DFT results

When the etch step (*O)3SiF + CF4(g) → (*O)2SiF2 + *OCF3 (CF4 breaking the Si-O back bond) on hydroxylated (101) face of α-cristobalite (SiO2) bearing 4.9 Q³ silanols per nm² (computational cell spanning 1.63 nm² in the surface plane) is calculated with HSE06-D3(BJ)//r2SCAN+rVV10 with a ωB97M-V cluster correction (remark: r2SCAN+rVV10 missed its lab check on barriers), the forward barrier from the adsorbed state is 3.64 eV, the transition-state energy minus the sum of the isolated reactant energies is 3.46 eV, the energy barrier for the reverse reaction is 3.01 eV and the ΔE‡_overall (maximum of Ej − Ei with state j after state i) is 3.64 eV. We ran scalar-relativistic r2SCAN on the isolated neutral As–Bi diatomic system (lowest-energy electronic state found) and found that its HOMO energy at 0.35 Å is -4.57 eV, its HOMO energy at 0.4 Å is -3.72 eV, its HOMO energy at 0.45 Å is -2.73 eV, its HOMO energy at 0.5 Å is -3.41 eV, its HOMO energy at 0.6 Å is -3.22 eV and its HOMO energy at 0.7 Å is -2.35 eV. We ran scalar-relativistic MP2 on the isolated neutral In–Hf diatomic system (zero of energy at infinitely separated atoms, lowest electronic state obtained) (remark: not checked against measurements; lacks spin-orbit coupling, which matters here) and found that its E_int at R = 2 Å is 4.040 eV, its E_int at R = 2.4 Å is -0.783 eV and its E_int at R = 2.6 Å is -1.064 eV. When substitutional N at the O site in amorphous InGaZnO4 quenched at 270 K/ps (on a fourfold O site with Zn (1.87, 1.98 Å) and In (2.08, 2.22 Å) neighbors in the pristine host, Fermi energy at the conduction band edge, with respect to ½N2 and ½O2) is calculated with HSE06 (relaxed in HSE06) (remark: a learned potential made the glass; not checked against measurements, and a related check on crystals missed; one site in one model; includes a lasting rearrangement of the glass), the defect formation energy E^f[X^q] for q = +1 is 5.38 eV.